Calculated properties

Within transition-state theory on r²SCAN+rVV10, the reaction Ru(chd)(CO)3 → Ru(CO)3* + chd* (Ru(chd)(CO)3 = tricarbonyl(1,3-cyclohexadiene)ruthenium) at a full inhibitor layer of aniline (bound by aniline → C6H6N* + ½ H2; 5.4 per nm²) on clean copper (111) surface (at a gas pressure of 10 Pa, in a 1.48 nm² simulation cell) (remark: not checked against measurements; a surface atom is drawn up, over an unknown barrier; from a constrained structure, not a true saddle; the final products' energy is unknown; with estimated vibrations) is found to have a log10 of the net rate per site in s⁻¹, ignoring competing reactions (150 °C) of -36.6, a log10 of the net rate per site in s⁻¹, ignoring competing reactions (250 °C) of -29.7 and a log10 of the net rate per site in s⁻¹, ignoring competing reactions (350 °C) of -24.9.

Within r²SCAN+rVV10, the reaction [C3H4F3S]* + HfCl4 → Cl* + [C3H4F3S]HfCl3 at a full inhibitor layer of CF3C2H4SH (bound by CF3C2H4SH → C3H4SF3* + ½ H2; 5.7 per nm²) on clean ruthenium (0001) surface (surface cell area 1.57 nm²) (remark: not checked against measurements; an inhibitor lifts off the surface, over an unknown barrier; from a constrained structure, not a true saddle; includes a rearrangement of the surface; the top may be a constrained point on the way into the layer) is found to have a transition-state energy (relative to the separated reactants) of 1.92 eV.